Calculated properties

radium americium tantalum oxide RaAmTa$_2$O$_7$ in Immm by r2SCAN meta-GGA → magnitude of m$_s$(Am) with SOC 5.91 Bohr magnetons